Q: What does ωB97M-V/C-PCM//B3LYP-D4 give for the wet-etch step in which H3PO4 in water breaks the Si-O bond of the SiO2 cluster model Si(OH)2F-OSiH3 (associative path, 1 extra explicit water, 1 M etchant) (remark: this method missed its lab check; in ωB97M-V/SMD it lies below a neighboring minimum, so is no barrier from that side)?
A: The G(TS3, Si-O breaking) − ΣG(isolated reactants) at 25 °C is 49.3 kJ mol⁻¹.

Task: estimate the LC-ωPBE-D3(BJ)/SMD//B3LYP-D4 result for the aqueous cleavage of the Si-O bond of Si(OH)2-O in the ring Si(OH)2O(SiH2O)2 (a cluster model of strained SiO2) by HF with HCl (3 further explicit waters, etchant at 1 mol/L, its parts already together, associative path) (remark: this method missed its lab check; in ωB97M-V/SMD it lies below a neighboring minimum, so is no barrier from that side).
Answer: Gibbs energy ΔG at 25 °C of transition state 3 (silicon–oxygen bond cleavage accompanied by hydrogen transfer) referenced to infinitely separated reactants 39.8 kJ mol⁻¹

Q: What does PBE0-D3(BJ)/SMD//B3LYP-D4 give for aqueous hydrolysis of Si(OH)2F-OH at the Si–O linkage (in neat water with 3 additional explicit waters, associative route) (remark: this method missed its lab check; in ωB97M-V/SMD it lies below a neighboring minimum, so is no barrier from that side)?
A: The ΔG(separated reactants → H-transfer TS3) at 25 °C is 37.6 kJ mol⁻¹.

Q: What does ωB97M-V/SMD//B3LYP-D4 give for Ge-O bond cleavage in GeH3-OH by HF in aqueous solution (3 extra explicit H2O, [etchant] = 1 M, associative pathway) (remark: this method missed its lab check; no saddle was found, so a constrained structure stands in for it)?
A: The G(TS3, Ge-O breaking) − ΣG(isolated reactants) at 25 °C is 13.8 kJ mol⁻¹.